Relaxed structures from a DFT study of these cases:
- the reaction Co* + Cl* + Hdmae(g) → Co(dmae)* + HCl(g) (dmae = 2-dimethylaminoethoxide) at a top Co atom (originally bonded to 5 Cl) on CoCl2(10-14)
- the reaction Co(dmae)* + Cl* → Co vacancy + CoCl(dmae)(g) (dmae = 2-dimethylaminoethoxide) at a top Co atom (originally bonded to 5 Cl) on CoCl2(10-14)
- the reaction Co* + 2 Cl* → Co vacancy + CoCl2(g) at a top Co atom (originally bonded to 5 Cl) on CoCl2(10-14)
- the reaction Co* + 2 Cl* + Hdmae(g) → Co vacancy + CoCl(dmae)(g) + HCl(g) (dmae = 2-dimethylaminoethoxide) at a top Co atom (originally bonded to 5 Cl) on CoCl2(10-14)
- the etch reaction CoCl2(s) + Hdmae(g) → CoCl(dmae)(g) + HCl(g) (dmae = 2-dimethylaminoethoxide) of bulk CoCl2 (R-3m)
- a top Co atom (originally bonded to 5 Cl) carrying 1 dmae (the surface has 1 Cl fewer; dmae = 2-dimethylaminoethoxide) on CoCl2(10-14)

They can include metastable forms and reference structures, such as a clean host or a free molecule. Learned potentials proposed many of the starting structures, and made any amorphous part.

A slab (C4Cl47Co24H10NO, net moment 72 μB), relaxed in r2SCAN+rVV10 with the first 18 atoms held:
87
Lattice="12.6963 0 0 4.9352 11.6979 0 0 0 27.5" pbc="T T F"
Cl 12.586 0.162 6.004
Cl 2.826 2.115 6
Cl 5.766 4.064 6.002
Cl 8.706 6.013 6.003
Cl 11.646 7.96 6.004
Cl 14.584 9.909 6.005
Cl 7.898 0.851 6.411
Cl 10.836 2.801 6.411
Cl 13.774 4.753 6.413
Cl 4.016 6.702 6.414
Cl 6.955 8.65 6.414
Cl 9.894 10.598 6.411
Co 10.335 0.365 6.519
Co 13.272 2.317 6.518
Co 3.514 4.268 6.518
Co 6.454 6.216 6.52
Co 9.395 8.165 6.52
Co 12.332 10.114 6.519
Co 7.794 1 8.824
Cl 13.139 2.538 8.845
Co 10.732 2.961 8.818
Co 13.671 4.92 8.815
Co 3.921 6.873 8.839
Co 6.829 8.806 8.837
Co 9.793 10.743 8.824
Cl 10.191 0.575 8.853
Cl 5.413 1.404 8.888
Cl 8.345 3.356 8.896
Cl 3.385 4.489 8.857
Cl 11.278 5.316 8.879
Cl 6.32 6.423 8.863
Cl 14.232 7.276 8.876
Cl 9.24 8.367 8.86
Cl 4.453 9.214 8.891
Cl 12.192 10.314 8.856
Cl 7.416 11.152 8.863
Cl 0.029 0.057 11.173
Cl 13.612 4.991 11.238
Cl 7.733 1.072 11.27
Co 5.363 1.48 11.331
Cl 2.973 1.938 11.316
Cl 10.689 3.043 11.258
Co 8.309 3.412 11.338
Co 11.234 5.392 11.32
Cl 3.875 6.99 11.297
Co 14.164 7.374 11.294
Cl 11.742 7.769 11.334
Cl 6.756 8.915 11.303
Cl 9.72 10.836 11.274
Co 7.334 11.253 11.294
Cl 5.906 3.868 11.373
Cl 8.82 5.806 11.371
Co 4.34 9.384 11.383
Cl 14.658 9.74 11.434
O 4.272 9.806 13.36
Co 12.572 0.208 13.488
Co 2.838 2.131 13.645
Cl 8.261 3.486 13.747
Co 5.833 3.972 13.718
Co 8.805 5.959 13.713
Cl 14.104 7.329 13.66
Co 11.716 7.93 13.678
Cl 7.221 11.377 13.725
Cl 5.261 1.577 13.77
Cl 11.182 5.476 13.767
Co 14.86 9.824 13.922
Cl 10.354 0.463 14.011
Cl 13.293 2.348 14.13
H 4.559 7.92 14.147
Cl 3.584 4.256 14.24
Cl 9.454 8.131 14.231
H 5.98 8.966 14.209
C 4.892 8.949 14.317
Cl 6.591 6.063 14.418
Cl 12.502 9.977 14.379
H 3.126 7.203 15.738
C 4.49 9.432 15.69
H 4.763 10.488 15.793
N 15.714 9.317 15.862
H 14.32 7.839 16.419
C 15.4 7.971 16.381
H 5.01 8.877 16.481
H 15.457 11.309 16.514
C 15.231 10.301 16.853
H 14.151 10.198 16.955
H 15.814 7.864 17.391
H 15.704 10.121 17.825

A slab (C4Cl47Co24H10NO, net moment 72 μB), relaxed in r2SCAN+rVV10 with the first 18 atoms held:
87
Lattice="12.6963 0 0 4.9352 11.6979 0 0 0 27.5" pbc="T T F"
Cl 12.586 0.162 6.004
Cl 2.826 2.115 6
Cl 5.766 4.064 6.002
Cl 8.706 6.013 6.003
Cl 11.646 7.96 6.004
Cl 14.584 9.909 6.005
Cl 7.898 0.851 6.411
Cl 10.836 2.801 6.411
Cl 13.774 4.753 6.413
Cl 4.016 6.702 6.414
Cl 6.955 8.65 6.414
Cl 9.894 10.598 6.411
Co 10.335 0.365 6.519
Co 13.272 2.317 6.518
Co 3.514 4.268 6.518
Co 6.454 6.216 6.52
Co 9.395 8.165 6.52
Co 12.332 10.114 6.519
Co 7.793 1 8.817
Cl 13.14 2.537 8.843
Co 10.732 2.958 8.815
Co 13.671 4.919 8.815
Co 6.824 8.809 8.837
Co 9.796 10.743 8.819
Cl 10.193 0.571 8.852
Cl 5.413 1.404 8.873
Cl 8.347 3.357 8.883
Cl 3.386 4.495 8.859
Cl 11.279 5.314 8.874
Cl 6.316 6.427 8.865
Co 3.923 6.875 8.851
Cl 14.239 7.277 8.893
Cl 9.235 8.366 8.858
Cl 4.45 9.211 8.926
Cl 12.198 10.31 8.854
Cl 7.413 11.15 8.861
Cl 0.038 0.07 11.17
Cl 10.686 3.036 11.25
Cl 13.607 4.977 11.239
Cl 7.734 1.071 11.252
Co 5.366 1.484 11.318
Cl 2.982 1.953 11.298
Co 8.302 3.413 11.324
Co 11.226 5.385 11.317
Cl 3.88 6.99 11.337
Co 14.162 7.35 11.311
Cl 11.734 7.76 11.323
Cl 6.758 8.919 11.309
Cl 9.739 10.835 11.254
Co 7.358 11.257 11.289
Cl 5.902 3.874 11.359
Cl 8.811 5.804 11.361
Co 4.36 9.384 11.452
Cl 14.682 9.72 11.474
Co 12.395 0.197 13.446
O 4.307 9.844 13.456
Co 2.775 2.064 13.632
Cl 5.282 1.56 13.749
Cl 8.252 3.471 13.725
Co 5.772 3.92 13.704
Co 8.757 5.908 13.709
Cl 14.033 7.298 13.67
Co 11.649 7.908 13.669
Cl 7.283 11.387 13.678
Cl 11.152 5.456 13.758
H 5.694 8.357 13.896
Co 14.786 9.829 13.93
Cl 10.195 0.466 13.963
Cl 13.222 2.235 14.194
Cl 3.514 4.181 14.238
Cl 9.389 8.086 14.226
Cl 12.427 9.969 14.344
Cl 6.535 5.99 14.433
C 5.046 9.066 14.411
H 3.683 7.444 14.819
H 5.697 9.728 14.987
C 4.106 8.311 15.328
N 15.672 9.169 15.762
H 16.831 10.94 15.949
H 14.477 7.473 16.148
H 4.663 7.949 16.203
C 16.163 10.321 16.543
C 14.774 8.394 16.641
H 15.317 10.937 16.844
H 13.887 8.987 16.86
H 16.697 9.97 17.433
H 15.29 8.148 17.576

A slab (C4Cl47Co24H10NO, net moment 72 μB), relaxed in r2SCAN+rVV10 with the first 18 atoms held:
87
Lattice="12.6963 0 0 4.9352 11.6979 0 0 0 27.5" pbc="T T F"
Cl 12.586 0.162 6.004
Cl 2.826 2.115 6
Cl 5.766 4.064 6.002
Cl 8.706 6.013 6.003
Cl 11.646 7.96 6.004
Cl 14.584 9.909 6.005
Cl 7.898 0.851 6.411
Cl 10.836 2.801 6.411
Cl 13.774 4.753 6.413
Cl 4.016 6.702 6.414
Cl 6.955 8.65 6.414
Cl 9.894 10.598 6.411
Co 10.335 0.365 6.519
Co 13.272 2.317 6.518
Co 3.514 4.268 6.518
Co 6.454 6.216 6.52
Co 9.395 8.165 6.52
Co 12.332 10.114 6.519
Co 7.796 1.008 8.824
Co 10.73 2.961 8.823
Co 13.665 4.913 8.823
Co 3.91 6.859 8.82
Co 6.858 8.808 8.835
Co 9.778 10.763 8.83
Cl 10.2 0.579 8.855
Cl 5.414 1.41 8.883
Cl 13.131 2.529 8.858
Cl 8.345 3.361 8.873
Cl 3.371 4.476 8.852
Cl 11.282 5.315 8.88
Cl 6.317 6.425 8.856
Cl 14.221 7.265 8.87
Cl 9.258 8.379 8.856
Cl 4.482 9.208 8.878
Cl 12.186 10.328 8.855
Cl 7.397 11.157 8.904
Cl 7.74 1.103 11.273
Co 5.36 1.499 11.331
Cl 2.962 1.939 11.266
Cl 10.661 3.062 11.265
Co 8.289 3.457 11.317
Cl 5.893 3.896 11.302
Cl 13.599 5.021 11.271
Co 11.221 5.409 11.326
Cl 8.816 5.844 11.307
Cl 3.839 6.93 11.254
Co 14.161 7.37 11.313
Cl 11.753 7.799 11.3
Cl 6.813 8.895 11.288
Co 4.42 9.287 11.315
Cl 14.719 9.742 11.266
Cl 9.715 10.856 11.288
Co 7.322 11.26 11.369
Cl 4.94 11.635 11.433
Co 2.652 2.168 13.555
Co 5.703 4.061 13.635
Co 8.69 6.052 13.639
Co 11.634 8.055 13.626
Co 14.596 9.992 13.59
Cl 5.249 1.678 13.732
Cl 8.204 3.596 13.737
Cl 11.114 5.583 13.748
Cl 14.032 7.544 13.747
Cl 4.315 9.275 13.709
Cl 13.083 2.401 13.837
Cl 7.264 11.482 13.834
Co 12.484 0.028 13.906
O 10.466 0.007 14.009
Cl 12.334 10.228 14.126
Cl 3.438 4.26 14.168
Cl 6.436 6.195 14.199
Cl 9.378 8.217 14.166
C 10.103 0.609 15.242
H 10.367 1.673 15.206
H 9.022 0.539 15.406
N 12.319 -0.001 16.111
H 4.909 9.619 16.248
H 15.523 10.529 16.317
C 15.79 11.59 16.347
H 12.284 2.091 16.417
H 1.184 1.351 16.516
H 6.33 10.638 16.511
C 5.261 10.542 16.7
C 12.828 1.217 16.765
H 10.6 0.274 17.343
H 5.092 10.505 17.784
H 12.723 1.126 17.853

A slab (C4Cl47Co24H10NO, net moment 72 μB), relaxed in r2SCAN+rVV10 with the first 18 atoms held:
87
Lattice="12.6963 0 0 4.9352 11.6979 0 0 0 27.5" pbc="T T F"
Cl 12.586 0.162 6.004
Cl 2.826 2.115 6
Cl 5.766 4.064 6.002
Cl 8.706 6.013 6.003
Cl 11.646 7.96 6.004
Cl 14.584 9.909 6.005
Cl 7.898 0.851 6.411
Cl 10.836 2.801 6.411
Cl 13.774 4.753 6.413
Cl 4.016 6.702 6.414
Cl 6.955 8.65 6.414
Cl 9.894 10.598 6.411
Co 10.335 0.365 6.519
Co 13.272 2.317 6.518
Co 3.514 4.268 6.518
Co 6.454 6.216 6.52
Co 9.395 8.165 6.52
Co 12.332 10.114 6.519
Co 7.802 1.005 8.826
Co 10.741 2.949 8.824
Co 13.675 4.927 8.828
Co 3.896 6.858 8.84
Cl 9.245 8.375 8.846
Co 6.841 8.813 8.817
Co 9.788 10.758 8.819
Cl 10.206 0.571 8.856
Cl 5.417 1.412 8.892
Cl 13.147 2.534 8.858
Cl 8.354 3.356 8.887
Cl 3.374 4.475 8.861
Cl 11.29 5.299 8.863
Cl 6.3 6.425 8.859
Cl 14.226 7.273 8.894
Cl 4.449 9.21 8.876
Cl 12.197 10.327 8.852
Cl 7.405 11.169 8.878
Cl 11.697 7.785 11.182
Cl 6.794 8.896 11.238
Cl 0.033 0.008 11.336
Cl 7.758 1.089 11.268
Co 5.378 1.473 11.335
Cl 10.686 3.052 11.271
Co 8.304 3.433 11.331
Cl 13.607 5.027 11.293
Co 11.225 5.412 11.294
Cl 8.811 5.814 11.317
Cl 3.812 6.952 11.301
Co 4.388 9.325 11.296
Cl 9.732 10.831 11.257
Co 7.356 11.241 11.323
Cl 2.975 1.93 11.366
Cl 5.894 3.864 11.368
Co 14.119 7.412 11.372
Cl 14.721 9.765 11.44
O 13.758 7.709 13.375
Co 11.636 8.015 13.499
Co 8.704 6.019 13.648
Co 12.595 0.095 13.682
Cl 5.33 1.551 13.745
Co 2.849 2.012 13.709
Co 5.834 3.98 13.715
Cl 11.168 5.567 13.72
Cl 4.459 9.357 13.664
Cl 8.257 3.565 13.768
Cl 7.299 11.329 13.767
Co 14.56 9.636 13.923
Cl 12.238 10.167 14.006
Cl 9.38 8.166 14.135
Cl 13.293 2.259 14.228
H 13.871 5.803 14.215
Cl 6.454 6.16 14.239
H 15.386 6.71 14.16
C 14.308 6.799 14.328
Cl 10.403 0.173 14.376
Cl 3.609 4.102 14.4
C 14.016 7.352 15.703
H 12.936 7.505 15.807
H 3.901 7.753 15.758
N 14.688 8.666 15.876
C 16.05 8.439 16.399
H 16.587 9.385 16.436
H 14.329 6.656 16.491
H 12.946 9.672 16.519
C 13.962 9.494 16.862
H 14.472 10.451 16.963
H 15.987 8.018 17.41
H 13.942 8.991 17.836

A slab (C4Cl47Co24H10NO, net moment 72 μB), relaxed in r2SCAN+rVV10 with the first 18 atoms held:
87
Lattice="12.6963 0 0 4.9352 11.6979 0 0 0 27.5" pbc="T T F"
Cl 12.586 0.162 6.004
Cl 2.826 2.115 6
Cl 5.766 4.064 6.002
Cl 8.706 6.013 6.003
Cl 11.646 7.96 6.004
Cl 14.584 9.909 6.005
Cl 7.898 0.851 6.411
Cl 10.836 2.801 6.411
Cl 13.774 4.753 6.413
Cl 4.016 6.702 6.414
Cl 6.955 8.65 6.414
Cl 9.894 10.598 6.411
Co 10.335 0.365 6.519
Co 13.272 2.317 6.518
Co 3.514 4.268 6.518
Co 6.454 6.216 6.52
Co 9.395 8.165 6.52
Co 12.332 10.114 6.519
Cl 10.199 0.589 8.846
Co 7.792 1.012 8.817
Co 10.73 2.973 8.815
Co 13.676 4.924 8.839
Co 3.894 6.858 8.83
Co 6.857 8.794 8.826
Co 9.79 10.747 8.825
Cl 5.405 1.406 8.891
Cl 13.142 2.542 8.858
Cl 8.338 3.367 8.877
Cl 3.378 4.477 8.861
Cl 11.293 5.327 8.879
Cl 6.303 6.417 8.859
Cl 14.214 7.264 8.894
Cl 9.255 8.364 8.857
Cl 4.478 9.204 8.862
Cl 12.188 10.322 8.852
Cl 7.409 11.153 8.886
Cl 10.67 3.043 11.238
Cl 14.724 9.794 11.178
Cl 7.745 1.092 11.256
Co 5.362 1.467 11.334
Co 8.29 3.44 11.322
Cl 13.623 5.036 11.303
Co 11.214 5.424 11.303
Cl 8.791 5.818 11.335
Cl 3.827 6.963 11.294
Cl 6.783 8.886 11.271
Co 4.398 9.308 11.291
Cl 9.727 10.822 11.267
Co 7.356 11.229 11.329
Cl 4.965 11.687 11.315
Cl 2.958 1.919 11.365
Cl 5.875 3.858 11.364
Co 14.125 7.417 11.373
Cl 11.724 7.775 11.439
O 13.99 7.873 13.375
Co 14.538 9.943 13.495
Co 12.582 0.169 13.646
Cl 5.307 1.544 13.744
Co 2.879 2.027 13.711
Co 5.852 4.011 13.707
Cl 11.149 5.38 13.671
Co 8.769 5.985 13.68
Cl 4.276 9.42 13.718
Cl 8.23 3.525 13.763
Cl 7.252 11.327 13.765
Co 11.901 7.894 13.919
Cl 12.318 10.236 13.987
Cl 10.342 0.38 14.135
Cl 13.326 2.299 14.238
H 14.262 5.986 14.17
Cl 6.507 6.177 14.237
H 2.998 7.02 14.223
C 14.607 7.013 14.334
Cl 3.631 4.126 14.391
Cl 9.541 8.042 14.364
C 14.211 7.505 15.707
H 12.823 5.296 15.781
H 14.5 8.558 15.806
N 12.738 7.411 15.876
H 11.322 5.957 16.438
C 12.403 6.076 16.41
H 14.724 6.946 16.498
H 12.506 9.414 16.502
H 11.181 8.329 16.948
C 12.263 8.414 16.852
H 12.806 5.977 17.425
H 12.727 8.24 17.83

A slab (C4Cl47Co24H10NO, net moment 72 μB), relaxed in r2SCAN+rVV10 with the first 18 atoms held:
87
Lattice="12.6963 0 0 4.9352 11.6979 0 0 0 27.5" pbc="T T F"
Cl 12.586 0.162 6.004
Cl 2.826 2.115 6
Cl 5.766 4.064 6.002
Cl 8.706 6.013 6.003
Cl 11.646 7.96 6.004
Cl 14.584 9.909 6.005
Cl 7.898 0.851 6.411
Cl 10.836 2.801 6.411
Cl 13.774 4.753 6.413
Cl 4.016 6.702 6.414
Cl 6.955 8.65 6.414
Cl 9.894 10.598 6.411
Co 10.335 0.365 6.519
Co 13.272 2.317 6.518
Co 3.514 4.268 6.518
Co 6.454 6.216 6.52
Co 9.395 8.165 6.52
Co 12.332 10.114 6.519
Co 7.791 1.003 8.822
Cl 13.138 2.537 8.845
Co 10.73 2.961 8.818
Co 13.668 4.921 8.816
Co 3.919 6.872 8.84
Co 6.831 8.812 8.828
Co 9.794 10.745 8.824
Cl 10.19 0.575 8.852
Cl 5.41 1.405 8.883
Cl 8.343 3.357 8.892
Cl 3.383 4.49 8.858
Cl 11.276 5.316 8.877
Cl 6.316 6.428 8.863
Cl 14.233 7.277 8.877
Cl 9.241 8.369 8.859
Cl 4.455 9.214 8.891
Cl 12.194 10.316 8.856
Cl 7.415 11.156 8.862
Cl 0.029 0.051 11.18
Cl 13.607 4.991 11.237
Cl 7.731 1.073 11.265
Co 5.362 1.481 11.332
Cl 2.97 1.942 11.317
Cl 10.685 3.042 11.256
Co 8.304 3.413 11.339
Co 11.229 5.394 11.32
Cl 3.867 6.987 11.3
Co 14.154 7.376 11.298
Cl 11.736 7.772 11.337
Cl 6.761 8.916 11.292
Cl 9.722 10.838 11.269
Co 7.336 11.26 11.291
Cl 5.899 3.868 11.37
Cl 8.814 5.805 11.367
Co 4.368 9.371 11.37
Cl 14.667 9.727 11.438
O 4.237 9.818 13.374
Co 12.537 0.195 13.497
Co 2.824 2.117 13.648
Cl 8.251 3.491 13.749
Co 5.82 3.969 13.717
Co 8.791 5.958 13.71
Cl 14.099 7.327 13.665
Co 11.707 7.924 13.684
Cl 7.216 11.371 13.716
Cl 5.256 1.574 13.768
Cl 11.172 5.475 13.766
Co 14.847 9.827 13.924
Cl 10.321 0.475 14.004
Cl 13.279 2.33 14.138
Cl 3.569 4.244 14.241
H 4.523 7.931 14.162
Cl 9.44 8.128 14.226
H 5.949 8.973 14.215
C 4.861 8.959 14.328
Cl 6.57 6.069 14.401
Cl 12.489 9.972 14.387
C 4.466 9.444 15.703
H 3.095 7.222 15.763
H 4.744 10.499 15.805
N 15.691 9.336 15.877
H 14.29 7.867 16.437
C 15.37 7.994 16.402
H 4.987 8.887 16.492
H 15.438 11.333 16.514
C 15.21 10.328 16.861
H 14.13 10.228 16.963
H 15.781 7.889 17.413
H 15.682 10.154 17.835

A molecule (C4ClCoH10NO, net moment 3 μB), relaxed in r2SCAN+rVV10:
18
C4ClCoH10NO
Co 0.862 0.678 1.712
Cl 2.998 0.682 1.744
O -0.891 0.698 2.088
C -1.744 0.198 1.1
C -1.11 0.42 -0.269
N 0.317 0.019 -0.213
C 0.474 -1.441 -0.239
C 1.09 0.624 -1.304
H -2.715 0.708 1.128
H -1.944 -0.872 1.265
H -1.125 1.488 -0.493
H -1.635 -0.113 -1.074
H 0.119 -1.855 -1.191
H -0.092 -1.889 0.576
H 1.528 -1.686 -0.11
H 0.72 0.287 -2.28
H 1.01 1.709 -1.247
H 2.137 0.347 -1.194
